Simulation summary

Mo2TiNbN4 (Pmmm)
functional: GGA-PBEsol
density: 8.158 g/cm³
mean distance to the nearest neighbour: 2.123 Å
lattice constant a: 3.025 Å
lattice constant b: 4.297 Å
lattice constant c: 6.088 Å
mean distance from the Mo site to its 6 nearest neighbours: 2.147 Å